amorphous Si3N4 functionalized with NH2 (4.3/nm²) and NH (4.3/nm²), etch step (*N)3Si(NH2) + HF(g) → (*N)2SiF(NH2) + *NH (HF breaking the Si-N back bond), at the Si that starts bonded to N at 1.73, N at 1.73, N at 1.79 and N at 1.79 Å, whose 1.79 Å bond breaks, 1.16 nm² cell / r²SCAN+rVV10 (remark: one patch of a glass that a learned potential made; one site of one small amorphous model; the surface is metastable, as it has a lower form) / theoretical band gap of the thin slab before the reaction step, including surface states: 3.74 eV
polar Pca2₁ Hf0.5Zr0.5O2 with cation-site fractions of 6.25% Ge and 6.25% Ti, stress-free, one quasi-random Hf14Zr14Ge2Ti2O64 cell / DFT-HSE06 (remark: not checked against measurements; the polar phase is strongly distorted) / lattice parameter a: 5.340 Å / b lattice parameter: 4.997 Å / c: 5.062 Å